Calculated properties

Within DFT-PBEsol, Ta6NbC7 (R-3m) is found to have a calculated band-gap energy of 0.00 eV.
Within DFT-PBEsol, monoclinic Br6 Cs1 Ge2 K1 (#6) (ε_[100] = -1%, uniaxial) is found to have an energy relative to the unstrained structure of 0.165 meV/atom and a longitudinal stress in uniaxial tension (+) or compression (−) of -0.132 GPa.